formula, space group, system, method, remark, "E_rel (q = -1, from the q = -2 geometry) [eV]", "S (q = -1, from the q = -2 geometry)", effective vibrational energy ħΩ of the charge -1 state along the -1/-2 configuration coordinate [meV], "E_rel (q = -2, from the q = -1 geometry) [eV]", "S (q = -2, from the q = -1 geometry)", effective vibrational energy ħΩ of the charge -2 state along the -1/-2 configuration coordinate [meV]
zinc-blende SiGe, F-43m, "Cu on Si's site, an ordered alloy, net spin 0 μB at charge -1 and 1 μB at charge -2", HISS, the spin is unsure; such values missed their lab check, 0.10, 5.9, 17, 0.10, 5.9, 16